First-principles data

Q: What does HSE06 at r2SCAN's lattice give for the Al–Al complex (Al$_{\mathrm{Si}}$–Al$_{\mathrm{Si}}$) in α-quartz silicon dioxide (defect charge -1, C1 point symmetry)?
A: The interatomic distance d_Al–O from the defect Al, averaged over 3 adjacent O atoms is 1.706 angstrom.